hydroxylated (-111) surface of monoclinic HfO2 with 2.3 terminal and 2.3 bridging OH groups per nm², C atom (bonded to 3 H and N) of intact adsorbed HNEtMe, adsorbed at a surface density of 0.76 × 10¹⁴ per cm² by r²SCAN+rVV10 → smallest bonded C–H distance 1.09 angstrom, largest bond length d(C–H) 1.10 angstrom, d_C-N 1.47 angstrom, height above the topmost non-hydrogen atom of the adsorbate-free surface 1.3 angstrom
hydroxylated monoclinic ZrO2(-111), with 4.5 bridging OH per nm², C atom (bonded to 3 H and Al; C-Al 1.98 Å) of intact adsorbed AlMe2(OiPr), coverage 0.75 per nm² by r²SCAN+rVV10 (remark: a bond of the surface opens) → smallest bonded C–H distance 1.09 angstrom, largest bond length d(C–H) 1.10 angstrom, height above the topmost non-hydrogen atom of the adsorbate-free surface 3.2 angstrom